Relaxed structures from a DFT study of B on C's site next to N on C's site in C (Fd-3m)

They can include metastable forms, forms that only their symmetry keeps from distorting, and reference structures, such as a clean host or a free molecule. Many lattices were held, and may come from another functional. Learned potentials proposed many of the starting structures, and made any amorphous part.

A supercell with the defect (1 B, 94 C and 1 N atoms, charge -1, net moment 1 μB), relaxed in r2SCAN:
96
Lattice="-7.1196 3.5598 3.5598 -7.1196 -5.3397 1.7799 0 1.7799 8.8994" pbc="T T T"
C -4.001 -2.225 1.334
C -2.204 -0.467 1.33
C -6.674 -4.897 2.215
C -4.899 -3.112 2.223
C -3.113 -1.342 2.229
C -4.875 0.432 2.241
C -1.334 0.441 2.221
C -7.563 -4.006 3.106
C -5.783 -2.221 3.111
C -4.005 -0.462 3.133
C -7.564 -0.448 3.112
C -5.783 1.328 3.112
C -2.208 1.338 3.13
C -10.223 -3.137 4.022
C -6.681 -3.111 3.995
C -8.461 -1.338 4
C -4.897 -1.338 4.011
C -6.669 0.44 4.005
C -3.114 0.442 4.013
C -8.443 2.216 4.005
C -4.895 2.225 4
C -11.115 -2.224 4.894
C -7.566 -2.223 4.891
C -4.01 -2.219 4.89
C -9.342 -0.445 4.893
C -5.785 -0.443 4.894
C -2.223 -0.444 4.9
C -7.554 1.328 4.891
C -4.003 1.337 4.895
C -5.782 3.115 4.887
C -8.455 -3.115 5.789
C -10.232 -1.338 5.787
C -6.678 -1.325 5.779
C -3.121 -1.336 5.787
C -8.454 0.445 5.784
C -4.896 0.448 5.786
C -1.336 0.447 5.787
C -6.674 2.225 5.781
C -3.116 2.227 5.784
C -7.573 -3.988 6.669
C -9.342 -2.219 6.676
C -5.799 -2.21 6.666
C -11.123 -0.443 6.671
C -7.566 -0.439 6.674
C -4.005 -0.442 6.678
C -9.342 1.333 6.674
C -5.782 1.341 6.676
C -2.223 1.338 6.676
C -7.569 3.117 6.662
C -6.714 -3.076 7.544
C -6.698 4.013 7.54
C -12.019 -1.332 7.557
C -8.468 -1.322 7.57
C -4.9 -1.333 7.564
C -10.241 0.448 7.565
C -3.116 0.449 7.568
C -6.676 0.45 7.566
C -8.456 2.228 7.564
C -4.894 2.236 7.565
C -11.124 -2.223 8.449
C -7.577 -2.21 8.445
C -12.911 -0.437 8.438
C -5.79 3.156 8.42
C -9.351 -0.437 8.455
C -5.783 -0.442 8.454
C -7.557 1.345 8.454
C -4.003 1.343 8.462
C -8.457 -3.113 9.345
C -10.247 -1.336 9.346
C -6.678 -1.335 9.342
C -8.458 0.449 9.345
C -4.896 0.449 9.345
C -12.025 0.464 9.324
C -6.665 2.245 9.347
C -3.1 2.208 9.368
C -9.35 -2.227 10.24
C -5.774 -2.227 10.228
C -11.165 -0.443 10.204
C -7.563 -0.444 10.232
C -9.356 1.323 10.235
C -5.773 1.345 10.233
C -7.568 3.109 10.24
C -3.864 2.977 10.372
N -12.124 -1.234 10.957
C -8.46 -1.336 11.121
C -10.26 0.428 11.127
C -6.675 0.45 11.12
C -8.465 2.215 11.12
C -6.684 3.978 11.128
C -9.353 -0.457 12.013
B -12.913 -0.435 11.978
C -11.12 1.338 12.02
C -9.338 3.115 12.014
C -7.558 4.885 12.009
C -11.99 0.453 12.909
C -10.231 2.229 12.9

A supercell with the defect (1 B, 94 C and 1 N atoms, charge -1, net moment 1 μB), relaxed in HSE06:
96
Lattice="-7.1196 3.5598 3.5598 -7.1196 -5.3397 1.7799 0 1.7799 8.8994" pbc="T T T"
C -4.001 -2.225 1.334
C -2.204 -0.468 1.331
C -4.899 -3.112 2.224
C -3.113 -1.342 2.229
C -4.876 0.431 2.243
C -1.334 0.441 2.22
C -7.564 -4.006 3.106
C -5.784 -2.221 3.112
C -4.005 -0.463 3.133
C -7.565 -0.447 3.112
C -5.783 1.328 3.113
C -2.208 1.338 3.13
C -10.221 -3.136 4.023
C -6.681 -3.111 3.995
C -8.461 -1.338 4
C -4.897 -1.339 4.011
C -6.669 0.439 4.005
C -3.114 0.442 4.013
C -8.442 2.216 4.005
C -4.895 2.225 4
C -11.114 -2.224 4.895
C -7.566 -2.223 4.891
C -4.01 -2.219 4.89
C -9.342 -0.445 4.893
C -5.785 -0.443 4.894
C -2.223 -0.444 4.9
C -7.554 1.328 4.891
C -4.003 1.337 4.895
C -5.782 3.115 4.887
C -8.455 -3.115 5.788
C -13.793 -1.337 5.775
C -10.232 -1.338 5.787
C -6.678 -1.324 5.779
C -3.12 -1.336 5.786
C -8.454 0.445 5.784
C -4.896 0.448 5.786
C -1.336 0.447 5.787
C -6.674 2.225 5.781
C -3.116 2.227 5.784
C -7.573 -3.989 6.669
C -9.342 -2.219 6.677
C -5.799 -2.21 6.665
C -11.123 -0.443 6.671
C -7.566 -0.439 6.675
C -4.005 -0.442 6.678
C -9.342 1.333 6.675
C -5.782 1.341 6.676
C -2.223 1.338 6.676
C -7.569 3.117 6.662
C -6.715 -3.074 7.542
C -6.698 4.013 7.54
C -12.019 -1.332 7.557
C -8.468 -1.322 7.57
C -4.899 -1.333 7.564
C -10.241 0.449 7.565
C -3.116 0.449 7.568
C -6.675 0.45 7.565
C -8.456 2.228 7.564
C -4.894 2.236 7.565
C -11.124 -2.223 8.449
C -7.578 -2.209 8.446
C -12.911 -0.437 8.438
C -5.79 3.157 8.42
C -9.352 -0.437 8.455
C -5.783 -0.442 8.454
C -7.557 1.345 8.454
C -4.002 1.343 8.462
C -8.457 -3.113 9.345
C -10.247 -1.336 9.346
C -6.677 -1.335 9.341
C -8.458 0.449 9.345
C -4.895 0.449 9.345
C -12.025 0.464 9.323
C -6.664 2.246 9.347
C -3.099 2.207 9.367
C -9.35 -2.227 10.24
C -5.775 -2.226 10.229
C -11.166 -0.443 10.204
C -7.563 -0.444 10.232
C -9.356 1.323 10.235
C -5.773 1.345 10.233
C -7.569 3.109 10.24
C -3.864 2.976 10.374
N -12.124 -1.233 10.953
C -8.46 -1.336 11.121
C -10.26 0.428 11.127
C -6.675 0.45 11.12
C -8.465 2.215 11.12
C -6.685 3.977 11.129
C -9.353 -0.456 12.013
B -12.912 -0.436 11.976
C -11.12 1.339 12.02
C -9.338 3.115 12.014
C -7.558 4.885 12.01
C -11.988 0.454 12.91
C -10.23 2.229 12.9

A supercell with the defect (1 B, 94 C and 1 N atoms, charge -1, net moment 1 μB), relaxed in PBEsol:
96
Lattice="-7.1196 3.5598 3.5598 -7.1196 -5.3397 1.7799 0 1.7799 8.8994" pbc="T T T"
C -4.001 -2.225 1.334
C -2.206 -0.466 1.331
C -6.674 -4.897 2.215
C -4.899 -3.112 2.224
C -3.114 -1.341 2.228
C -4.877 0.434 2.239
C -1.335 0.442 2.22
C -7.563 -4.006 3.106
C -5.783 -2.221 3.112
C -4.005 -0.46 3.131
C -7.564 -0.448 3.112
C -5.784 1.328 3.113
C -2.209 1.337 3.129
C -10.224 -3.135 4.02
C -6.681 -3.111 3.995
C -8.46 -1.338 4
C -4.898 -1.338 4.011
C -6.669 0.439 4.005
C -3.114 0.443 4.012
C -8.443 2.216 4.005
C -4.895 2.225 4
C -11.114 -2.223 4.895
C -7.566 -2.223 4.891
C -4.009 -2.22 4.89
C -9.342 -0.445 4.893
C -5.785 -0.443 4.894
C -2.223 -0.444 4.899
C -7.554 1.328 4.891
C -4.003 1.337 4.894
C -5.782 3.115 4.887
C -8.455 -3.115 5.788
C -10.232 -1.338 5.787
C -6.678 -1.325 5.779
C -3.12 -1.336 5.786
C -8.454 0.445 5.784
C -4.896 0.448 5.786
C -1.336 0.447 5.786
C -6.675 2.225 5.781
C -3.116 2.227 5.784
C -7.572 -3.989 6.669
C -9.342 -2.22 6.677
C -5.798 -2.21 6.666
C -11.123 -0.443 6.671
C -7.566 -0.44 6.675
C -4.004 -0.442 6.677
C -9.342 1.333 6.674
C -5.782 1.34 6.676
C -2.223 1.337 6.676
C -7.569 3.117 6.662
C -6.714 -3.075 7.542
C -6.697 4.013 7.542
C -12.019 -1.332 7.557
C -8.468 -1.322 7.57
C -4.9 -1.333 7.564
C -10.241 0.449 7.565
C -6.676 0.45 7.566
C -3.116 0.449 7.568
C -8.456 2.228 7.563
C -4.894 2.235 7.564
C -11.124 -2.223 8.449
C -7.577 -2.21 8.446
C -12.911 -0.438 8.439
C -5.79 3.154 8.421
C -9.351 -0.437 8.455
C -5.783 -0.443 8.454
C -7.557 1.345 8.454
C -4.002 1.342 8.461
C -8.457 -3.113 9.345
C -10.246 -1.337 9.346
C -6.677 -1.335 9.342
C -8.458 0.449 9.345
C -4.895 0.449 9.345
C -12.025 0.463 9.325
C -6.665 2.244 9.347
C -3.101 2.209 9.366
C -9.349 -2.227 10.238
C -5.775 -2.226 10.229
C -11.163 -0.444 10.206
C -7.563 -0.444 10.232
C -9.356 1.323 10.235
C -5.774 1.345 10.233
C -7.569 3.109 10.24
C -3.87 2.983 10.365
N -12.12 -1.239 10.962
C -8.46 -1.336 11.121
C -10.259 0.428 11.127
C -6.675 0.45 11.12
C -8.466 2.215 11.121
C -6.686 3.977 11.13
C -9.353 -0.455 12.013
B -12.912 -0.437 11.98
C -11.12 1.339 12.02
C -9.338 3.115 12.014
C -7.558 4.885 12.01
C -11.988 0.454 12.911
C -10.23 2.23 12.9

A supercell with the defect (1 B, 94 C and 1 N atoms, charge -1, net moment 1 μB), relaxed in RPBE:
96
Lattice="-7.1196 3.5598 3.5598 -7.1196 -5.3397 1.7799 0 1.7799 8.8994" pbc="T T T"
C -4.001 -2.225 1.334
C -2.205 -0.466 1.33
C -6.674 -4.897 2.215
C -4.899 -3.112 2.224
C -3.114 -1.341 2.228
C -4.877 0.434 2.24
C -1.335 0.442 2.22
C -7.563 -4.006 3.106
C -5.783 -2.221 3.112
C -4.005 -0.461 3.131
C -7.564 -0.447 3.112
C -5.784 1.329 3.112
C -2.209 1.337 3.129
C -10.224 -3.135 4.02
C -6.681 -3.111 3.995
C -8.46 -1.338 4
C -4.898 -1.338 4.011
C -6.669 0.44 4.005
C -3.114 0.442 4.012
C -8.443 2.216 4.005
C -4.895 2.225 3.999
C -11.115 -2.223 4.894
C -7.566 -2.223 4.891
C -4.009 -2.22 4.89
C -9.342 -0.445 4.893
C -5.785 -0.443 4.894
C -2.223 -0.444 4.899
C -7.554 1.328 4.891
C -4.003 1.337 4.894
C -5.782 3.115 4.887
C -8.455 -3.115 5.788
C -10.232 -1.338 5.787
C -6.678 -1.325 5.779
C -3.12 -1.336 5.786
C -8.454 0.445 5.784
C -4.896 0.448 5.786
C -1.336 0.447 5.786
C -6.675 2.225 5.781
C -3.116 2.227 5.784
C -7.572 -3.989 6.67
C -9.342 -2.219 6.676
C -5.798 -2.211 6.666
C -11.123 -0.443 6.671
C -7.566 -0.44 6.675
C -4.004 -0.442 6.677
C -9.342 1.333 6.674
C -5.782 1.34 6.676
C -2.223 1.337 6.676
C -7.569 3.117 6.662
C -6.713 -3.076 7.543
C -6.697 4.013 7.542
C -12.019 -1.332 7.558
C -8.467 -1.322 7.57
C -4.9 -1.333 7.564
C -10.241 0.449 7.565
C -6.676 0.45 7.566
C -3.116 0.449 7.568
C -8.456 2.228 7.564
C -4.894 2.235 7.564
C -11.124 -2.223 8.449
C -7.577 -2.21 8.446
C -12.911 -0.438 8.439
C -5.79 3.153 8.421
C -9.351 -0.437 8.455
C -5.783 -0.442 8.454
C -7.557 1.345 8.454
C -4.002 1.343 8.461
C -8.457 -3.113 9.345
C -10.246 -1.336 9.346
C -6.677 -1.335 9.342
C -8.458 0.449 9.345
C -4.895 0.449 9.344
C -12.025 0.463 9.325
C -6.665 2.244 9.347
C -3.101 2.209 9.366
C -9.35 -2.227 10.239
C -5.775 -2.227 10.229
C -11.162 -0.443 10.205
C -7.563 -0.444 10.232
C -9.356 1.323 10.235
C -5.774 1.345 10.233
C -7.569 3.109 10.24
C -3.868 2.982 10.367
N -12.12 -1.239 10.964
C -8.46 -1.335 11.121
C -10.259 0.429 11.127
C -6.675 0.45 11.12
C -8.465 2.215 11.12
C -6.685 3.978 11.129
C -9.353 -0.455 12.013
B -12.913 -0.436 11.981
C -11.12 1.338 12.02
C -9.338 3.115 12.014
C -7.558 4.885 12.009
C -11.99 0.453 12.91
C -10.231 2.229 12.9
